Within HSE06 hybrid DFT, nitrogen at the oxygen position neighboring zinc at the aluminum position in corundum (Al2O3) (ground-state structure at each charge state q) (remark: the supercell may bias an open shell's anisotropy; not checked against measurements) is found to have a strain derivative of the formation energy in charge state 0 under tensile biaxial strain in the (001) plane of -193 meV/%, a strain derivative of the defect formation energy for uniaxial stress along [100] (tensile strain positive), charge state 0, minimum over defect orientations of -94 meV/% and a strain sensitivity of the defect formation energy under [100] uniaxial tensile stress, signed maximum over orientations (q = 0) of -53 meV/%.